Computed values

TaCo [Pm$\bar{3}$m], (001) biaxial strain, ε = -3%
functional: PBEsol+DMFT
remark: not the ground state
largest lasting moment of a d shell in the paramagnet: 0.595 μB
largest instantaneous moment of a d shell: 1.528 μB
mass enhancement of the quasiparticles: 1.756

Sr$_3$NiNb$_2$O$_9$ [P$\bar{3}$m1]
functional: PBEsol+DMFT
largest lasting moment of a d shell in the paramagnet: 1.838 μB
largest instantaneous moment of a d shell: 1.891 μB

Pt5NiPd4 [P4/mmm], on the lattice of Pt5NiCu4
functional: PBEsol+DMFT
largest lasting moment of a d shell in the paramagnet: 0.250 μB
largest instantaneous moment of a d shell: 1.056 μB
mass enhancement of the quasiparticles: 1.143

Co5Pd3 [R3m], at 5 GPa
functional: PBEsol+DMFT
largest lasting moment of a d shell in the paramagnet: 1.769 μB
largest instantaneous moment of a d shell: 1.950 μB

CoPd$_4$In$_3$ [P2/m], (001) biaxial strain, ε = -0.8%
functional: PBEsol+DMFT
largest lasting moment of a d shell in the paramagnet: 1.470 μB
largest instantaneous moment of a d shell: 1.768 μB
mass enhancement of the quasiparticles: 4.467

FePSe [P2$_1$/c]
functional: PBEsol+DMFT
largest lasting moment of a d shell in the paramagnet: 0.058 μB
largest instantaneous moment of a d shell: 1.594 μB

Fe2Pd3Pt2Ni [Amm2], -3% uniaxial strain along [010]
functional: PBEsol+DMFT
largest lasting moment of a d shell in the paramagnet: 2.699 μB
largest instantaneous moment of a d shell: 2.881 μB

Na$_2$ScTiS$_4$ [P2/m]
functional: PBEsol+DMFT
largest lasting moment of a d shell in the paramagnet: 0.777 μB
largest instantaneous moment of a d shell: 1.500 μB
mass enhancement of the quasiparticles: 2.222

Hf2Nb2WC5 [R3m], R3m order with 20% unlike pairs
functional: PBEsol+DMFT
largest lasting moment of a d shell in the paramagnet: 0.074 μB
largest instantaneous moment of a d shell: 1.654 μB
mass enhancement of the quasiparticles: 1.030

LaMnPtGe2 [I-4m2], -3% biaxial strain in the (001) plane
functional: PBEsol+DMFT
largest lasting moment of a d shell in the paramagnet: 3.199 μB
largest instantaneous moment of a d shell: 3.423 μB

TaRhCoZn [F$\bar{4}$3m]
functional: PBEsol+DMFT
largest lasting moment of a d shell in the paramagnet: 0.447 μB
largest instantaneous moment of a d shell: 1.458 μB
mass enhancement of the quasiparticles: 1.509

Al2W3Ni [C2], at 8 GPa
functional: PBEsol+DMFT
largest lasting moment of a d shell in the paramagnet: 0.079 μB
largest instantaneous moment of a d shell: 1.039 μB
mass enhancement of the quasiparticles: 1.104

MgLa2Co2 [Cmmm], -1.2% uniaxial strain along [001]
functional: PBEsol+DMFT
largest lasting moment of a d shell in the paramagnet: 0.382 μB
largest instantaneous moment of a d shell: 1.476 μB
mass enhancement of the quasiparticles: 1.439

Mg$_4$MnCd$_3$S$_4$Te$_4$ [Cm]
functional: PBEsol+DMFT
largest lasting moment of a d shell in the paramagnet: 4.824 μB
largest instantaneous moment of a d shell: 4.842 μB

Mn$_5$FeCo$_4$ [P4/mmm]
functional: PBEsol+DMFT
largest lasting moment of a d shell in the paramagnet: 3.120 μB
largest instantaneous moment of a d shell: 3.380 μB

PtRu2NiGe4 [Pm]
functional: PBEsol+DMFT
largest lasting moment of a d shell in the paramagnet: 0.099 μB
largest instantaneous moment of a d shell: 1.464 μB
mass enhancement of the quasiparticles: 1.160

TiTaV$_2$O$_6$ [R3]
functional: PBEsol+DMFT
largest lasting moment of a d shell in the paramagnet: 2.668 μB
largest instantaneous moment of a d shell: 2.830 μB

FeCoPd$_6$ [P4/mmm]
functional: PBEsol+DMFT
largest lasting moment of a d shell in the paramagnet: 3.004 μB
largest instantaneous moment of a d shell: 3.115 μB

Mn$_3$Ag$_4$In [I4/mmm]
functional: PBEsol+DMFT
remark: not the ground state
largest lasting moment of a d shell in the paramagnet: 3.769 μB
largest instantaneous moment of a d shell: 3.856 μB

ScCu$_7$O$_{12}$ [Im$\bar{3}$]
functional: PBEsol+DMFT
largest lasting moment of a d shell in the paramagnet: 0.157 μB
largest instantaneous moment of a d shell: 0.994 μB
mass enhancement of the quasiparticles: 1.357

Ru$_4$IrCo [P3m1], -1.6% uniaxial strain parallel to [11$\bar{2}$0]
functional: PBEsol+DMFT
largest lasting moment of a d shell in the paramagnet: 0.534 μB
largest instantaneous moment of a d shell: 1.587 μB
mass enhancement of the quasiparticles: 1.458

Mn$_2$Co$_3$Au$_3$ [Pmmm]
functional: PBEsol+DMFT
largest lasting moment of a d shell in the paramagnet: 3.673 μB
largest instantaneous moment of a d shell: 3.800 μB

CsScMnI6 [P312]
functional: PBEsol+DMFT
largest lasting moment of a d shell in the paramagnet: 4.872 μB
largest instantaneous moment of a d shell: 4.885 μB

SrPdFeAs$_2$ [F222]
functional: PBEsol+DMFT
largest lasting moment of a d shell in the paramagnet: 1.969 μB
largest instantaneous moment of a d shell: 2.400 μB